First-principles data

According to HSE06, ordered AlSi0.25Ge0.75P (Cm, No. 8) (+2% (001) biaxial strain) has a computed band gap of 1.0 eV.
According to PBEsol, SrAg2GeCl6 (R3, No. 146) has a computed band gap of 2.7 eV.